First-principles data

## orthorhombic Mn$_{2}$ZrWO$_{8}$ (Cmmm), (010) surface, 3.5-Å-thick slab
PBEsol+SOC results
remark: not the ground state
net moment: 0.67 μB/atom

## MnCrCo2Ge2 (C2/m)
r2SCAN meta-GGA results
net moment: 1.29 μB/atom

## trigonal TaFeTe$_{2}$ (P3m1)
DFT-LDA results
net moment: 0.10 μB/atom

## CoNi2Cu (P4/mmm), (110) surface, 7.0 Å film
DFT-LDA results
net moment: 0.71 μB/atom

## MnFeAl2 (Fm-3m), (110) surface, 6.1 Å film
GGA-PBEsol results
net moment: 1.04 μB/atom

## monoclinic ferrous fluoride (C2/m), (100) surface, 7.7-Å-thick slab
DFT-LDA results
remark: not the ground state
net moment: 1.33 μB/atom

## OsAl, (110) slab, thickness ≈ 11 Å, Fe substituted for the outermost Os
HSE06 hybrid DFT results
net moment: 0.53 μB/atom

## WCoPt2 (I4/mmm), (100) surface, 3.8 Å film
HSE06 hybrid DFT results
net moment: 0.48 μB/atom

## α-gadolinium sesquisulfide, (001) surface, 22.6-Å-thick slab
HSE12 results
net moment: 2.80 μB/atom

## orthorhombic Ru$_{3}$Co$_{3}$Rh$_{2}$ (Pmm2)
r2SCAN meta-GGA results
net moment: 0.81 μB/atom

## CrRh$_{8}$, (100) slab, roughly 8 Å in thickness, a {110} face of the cubic parent, outermost rhodium substituted with gold
GGA-PBEsol results
net moment: 0.01 μB/atom

## monoclinic NbFe$_{2}$Te$_{3}$ (P2$_{1}$/m), free-standing 2D crystal, 1L
HSE06 hybrid DFT results
net moment: 0.81 μB/atom